rev-vdW-DF2//r2SCAN+rVV10 gives the reaction C2H2N3* + H2 → triazole + H* at a full inhibitor layer of 1,2,4-triazole (bound by triazole → C2H2N3* + ½ H2; 5.4 per nm²) on bare Cu(111) (1.48 nm² cell) (remark: r2SCAN+rVV10 missed its lab check on layers' densities and losses; a higher saddle may lie on the way; a lower path may exist; an unconfirmed saddle) an E$_{TS}$ − E(separated reactants) of 0.95 eV and a highest barrier measured from an on-path minimum of 0.68 eV.
optB88-vdW//r2SCAN+rVV10 gives the reaction O-H* + Y(MeCp)3 → O-Y(MeCp)2* + MeCpH (Y(MeCp)3 = tris(methylcyclopentadienyl)yttrium) at a full inhibitor layer of (dimethylamino)trimethylsilane (bound by SiMe3(NMe2) + H* → SiC3H9* + C2H7N; 2.5 per nm²), less one molecule per cell, on amorphous HfO$_{2}$ surface bearing 6.7 OH groups per nm² (1.19 nm² periodic slab model) (remark: not checked against measurements; one patch of a glass that a learned potential made) an E$_{TS}$ − E(separated reactants) of -0.13 eV, a reaction barrier from the adsorbed state of 1.22 eV, an inhibitor-induced shift in transition-state energy (inhibited minus uninhibited surface, each at its best site) of 1.00 eV, an adsorbed-product state energy with respect to the isolated reactants of -0.75 eV and an E(separated products) − E(separated reactants) of -1.13 eV.
r2SCAN+rVV10 predicts that the reaction NiCp2 → Ni(C5H5)* + C5H5* (NiCp2 = bis(cyclopentadienyl)nickel) on clean (100) surface of TiN (1.16 nm² periodic slab model) (remark: this method missed its lab check on barriers; from a constrained structure, not a true saddle) has an E$_{TS}$ − E(separated reactants) of -1.39 eV.
optB88-vdW//r2SCAN+rVV10 gives the reaction RuCpEt(CO)2 → Ru(C5H5)Et(CO)* + CO (RuCpEt(CO)2 = dicarbonyl(cyclopentadienyl)(ethyl)ruthenium) at a full inhibitor layer of bis(dimethylamino)dimethylsilane (bound by SiMe2(NMe2)2 + H* → SiC4H12N* + C2H7N; 2.1 per nm²), less one molecule per cell, on amorphous SiO$_{2}$ surface bearing 4.1 OH groups per nm² (1.45 nm² periodic slab model) (remark: not checked against measurements; from a constrained structure, not a true saddle; one patch of a glass that a learned potential made; the reference layer relaxed to a lower form; the slab has a lower form) an E$_{TS}$ − E(separated reactants) of 1.57 eV, a reaction barrier from the adsorbed state of 2.59 eV and an inhibitor-induced shift in transition-state energy (inhibited minus uninhibited surface, each at its best site) of 0.55 eV.
rev-vdW-DF2//r2SCAN+rVV10 predicts that the reaction Mo(C6H6)2 → C12H11Mo* + H* (by C-H scission) at a full inhibitor layer of butanethiol (bound by BuSH → C4H9S* + ½ H2; 6.1 per nm²) on clean W(110) (1.48 nm² periodic slab model) (remark: not checked against measurements; a structure isn't fully relaxed; from a constrained structure, not a true saddle; the inhibitors move aside, over an unknown barrier) has an E$_{TS}$ − E(separated reactants) of 6.43 eV and an inhibitor-induced shift in transition-state energy (inhibited minus uninhibited surface, each at its best site) of 9.63 eV.
r2SCAN+rVV10 gives the reaction [C8H17S]* + Hf(NMe2)4 → NMe2* + [C8H17S]Hf(NMe2)3 (Hf(NMe2)4 = tetrakis(dimethylamido)hafnium) at a full inhibitor layer of 1-octanethiol (bound by OctSH → C8H17S* + ½ H2; 5.7 per nm²), less one molecule per cell, on clean Ru(0001) (1.57 nm² periodic slab model) (remark: not checked against measurements; from a constrained structure, not a true saddle; the reference layer relaxed to a lower form) an E$_{TS}$ − E(separated reactants) of 3.87 eV and a reaction barrier from the adsorbed state of 4.49 eV.